V5Se4 in I4/m by DFT-PBEsol => cell volume per atom 15.3 Å3/atom
Mg14NiSn in Amm2 by DFT-PBEsol => density of states within about 0.4 eV of the Fermi energy 0.406 states/eV per atom
Zr2AlSi2(010) slab in C2/c, 5.2 Å thick by optB88-vdW => density of states within about 0.2 eV of the Fermi energy 0.586 states/eV per atom
Zn2SiO4-V in Imma, Cu substituting for Si, 1 in 4 by r2SCAN-L (remark: doubtful: it includes the strain energy of another functional's geometry) => substitution energy 8.08 eV